When a Ti–N defect pair (Ti_Si–N_i) in 4H-carborundum (space group P6_3mc, No. 186) (4H polytype, charge 0, spin 1/2, on the quasi-cubic site of Si, about Cs symmetry, nucleus: Si with 4 C at 1.85 to 1.89 Å, 2.65 Å from the atom with the most spin, mean of 2 alike) is calculated with r2SCAN on HSE06 geometries (remark: the isotropic part lacks core polarization), the ²⁹Si Fermi contact term is -98.1 MHz and the silicon-29 dipolar hyperfine coupling constant (A∥ − A_iso)/2 is -13.9 MHz. When a Ga–Mn defect pair (Ga_Si–Mn_i) in diamond cubic elemental silicon (charge +1, spin 5/2, about C3v symmetry, nucleus: Si with 4 Si at 2.36 to 2.42 Å and 1 Mn at 2.82 Å, 2.82 Å from the atom with the most spin, mean of 3 alike) is calculated with PBEsol on HSE06 geometries (remark: the isotropic part lacks core polarization), the ²⁹Si Fermi contact term is -3.46 MHz and the silicon-29 dipolar hyperfine coupling constant (A∥ − A_iso)/2 is -1.08 MHz.